Simulation summary

* ordered AlTa$_{0.5}$Nb$_{0.5}$O$_4$ (No. 8): PW91 hole effective mass m$_h$* harmonically averaged over directions 2.708 m_0